First-principles data

Compound  Space group  Theory  Result  observed
TiTa<sub>3</sub>O<sub>6</sub>  R-3  r2SCAN+U  calculated density 8.75 g cm⁻³; decomposition energy (negative if stable) 10 meV per atom  -
CuInTeS  I2<sub>1</sub>2<sub>1</sub>2<sub>1</sub>  r2SCAN+rVV10  calculated density 5.58 g cm⁻³; decomposition energy (negative if stable) 47 meV per atom; cohesive energy E<sub>c</sub> 3.53 eV per atom  -
Na4MgWO6  C2  r²SCAN  calculated density 4.87 g cm⁻³; decomposition energy (negative if stable) 14 meV per atom; cohesive energy E<sub>c</sub> 4.88 eV per atom  -
CaAlSi<sub>4</sub>  R-3m  r²SCAN  calculated density 2.37 g cm⁻³; decomposition energy (negative if stable) 53 meV per atom; cohesive energy E<sub>c</sub> 4.26 eV per atom; electronic density of states at the Fermi level N(E<sub>F</sub>) 0.05 per eV per atom  -
CsTl<sub>2</sub>CuTiTe<sub>4</sub>  P2<sub>1</sub>2<sub>1</sub>2<sub>1</sub>  PBEsol  calculated density 6.33 g cm⁻³; decomposition energy (negative if stable) 30 meV per atom  -
rutile-type tantalum(IV) oxide  -  r²SCAN  calculated density 10.06 g cm⁻³; decomposition energy (negative if stable) 82 meV per atom; cohesive energy E<sub>c</sub> 7.32 eV per atom; electronic density of states at the Fermi level N(E<sub>F</sub>) 0.37 per eV per atom  density 10 g/cm³ (tetragonal, 298 K)
CuAuGa2Te4  I-4  r²SCAN  calculated density 6.60 g cm⁻³; decomposition energy (negative if stable) 17 meV per atom; cohesive energy E<sub>c</sub> 3.06 eV per atom  -
tetragonal silver monoiodide  P4/nmm  r2SCAN+D4  calculated density 6.13 g cm⁻³  AgI (iodyrite, P63mc): density 5.7 g/cm³ (calculated from X-ray cell)
CoScTe  F-43m  r²SCAN  calculated density 7.05 g cm⁻³; decomposition energy (negative if stable) 148 meV per atom; cohesive energy E<sub>c</sub> 4.45 eV per atom  -
TiNb<sub>2</sub>Al  P4<sub>2</sub>/mmc  r²SCAN  calculated density 6.30 g cm⁻³; decomposition energy (negative if stable) 51 meV per atom; cohesive energy E<sub>c</sub> 5.52 eV per atom; electronic density of states at the Fermi level N(E<sub>F</sub>) 1.11 per eV per atom  -
CaLaRu  P4/mmm  r²SCAN  calculated density 5.21 g cm⁻³; decomposition energy (negative if stable) 171 meV per atom; cohesive energy E<sub>c</sub> 4.12 eV per atom; electronic density of states at the Fermi level N(E<sub>F</sub>) 0.65 per eV per atom  -
Ge<sub>4</sub>Te<sub>3</sub>Se  R3m  r2SCAN+rVV10  calculated density 5.73 g cm⁻³; decomposition energy (negative if stable) 15 meV per atom; cohesive energy E<sub>c</sub> 3.40 eV per atom  -
Mg<sub>2</sub>Cu<sub>2</sub>SnGe  P-4m2  r2SCAN+rVV10  calculated density 5.61 g cm⁻³; decomposition energy (negative if stable) 45 meV per atom; cohesive energy E<sub>c</sub> 3.39 eV per atom; electronic density of states at the Fermi level N(E<sub>F</sub>) 0.33 per eV per atom  -
La<sub>4</sub>Ti<sub>2</sub>W<sub>7</sub>O<sub>27</sub>  P321  r²SCAN  calculated density 7.48 g cm⁻³; cohesive energy E<sub>c</sub> 6.75 eV per atom; electronic density of states at the Fermi level N(E<sub>F</sub>) 0.246 per eV per atom  -
alpha-diarsenic tritelluride  -  vdW-DF3-opt2  calculated density 6.18 g cm⁻³; decomposition energy (negative if stable) -10 meV per atom  density 6.25 g/cm³ (monoclinic)
LuRh2In  Fm-3m  r²SCAN  calculated density 11.89 g cm⁻³; decomposition energy (negative if stable) 8 meV per atom; cohesive energy E<sub>c</sub> 5.28 eV per atom; electronic density of states at the Fermi level N(E<sub>F</sub>) 0.22 per eV per atom  -
ScAs<sub>2</sub>S<sub>2</sub>  R-3m  rev-vdW-DF2  calculated density 4.15 g cm⁻³; decomposition energy (negative if stable) 95 meV per atom; electronic density of states at the Fermi level N(E<sub>F</sub>) 0.41 per eV per atom  -
Bi6PoO12  R-3  r²SCAN  calculated density 9.00 g cm⁻³; decomposition energy (negative if stable) 24 meV per atom; cohesive energy E<sub>c</sub> 3.81 eV per atom  -
TlAgTe  Pnma  r2SCAN+rVV10  calculated density 8.79 g cm⁻³; decomposition energy (negative if stable) -11 meV per atom; cohesive energy E<sub>c</sub> 2.92 eV per atom  -
Ta<sub>5</sub>Be<sub>12</sub>Bi<sub>28</sub>  P3m1  r²SCAN  calculated density 9.50 g cm⁻³; decomposition energy (negative if stable) 109 meV per atom; cohesive energy E<sub>c</sub> 3.30 eV per atom; electronic density of states at the Fermi level N(E<sub>F</sub>) 0.33 per eV per atom  -
KAg<sub>2</sub>SbS<sub>4</sub>  I222  r²SCAN  calculated density 4.09 g cm⁻³; cohesive energy E<sub>c</sub> 3.11 eV per atom  -
Ba2HgTeO6  Fm-3m  r2SCAN+rVV10  calculated density 7.75 g cm⁻³; cohesive energy E<sub>c</sub> 4.48 eV per atom  -
rock-salt LaO  Fm-3m  r²SCAN  calculated density 7.54 g cm⁻³; decomposition energy (negative if stable) 13 meV per atom; cohesive energy E<sub>c</sub> 6.44 eV per atom; electronic density of states at the Fermi level N(E<sub>F</sub>) 0.52 per eV per atom  -
TaMo<sub>8</sub>Fe  P4/m  r²SCAN  calculated density 10.74 g cm⁻³; decomposition energy (negative if stable) 60 meV per atom; cohesive energy E<sub>c</sub> 5.76 eV per atom; electronic density of states at the Fermi level N(E<sub>F</sub>) 0.47 per eV per atom  -